Calculated properties

At the WC level, the (110) surface of chalcopyrite MgSiAs2 in I-42d (10.5 Å film) shows an electron affinity χ of 4.2 eV.
At the PBE level, NiCo2Si6 in Immm shows a cell parameter a of 3.801 Å, a lattice parameter b of 5.394 Å, a lattice constant c of 11.42 Å, a crystallographic density Dx of 4.895 g/cm3, a ⟨dNN⟩ of 2.323 Å and a shortest nearest-neighbor distance of 2.318 Å.
According to PBE, the (11-20) surface plane of AlB2P3 in P3m1 (8.5 Å thick layer) has a ⟨dNN⟩ of 2.012 Å, a film thickness (nucleus to nucleus) of 7.990 Å and a shortest nearest-neighbor distance of 1.914 Å.
According to PBE, the (001) surface plane of osbornite (titanium mononitride) (6.3 Å thick layer) (remark: doubtful: it includes the strain energy of another functional's geometry) has a surface energy γ of 1.2 J m⁻².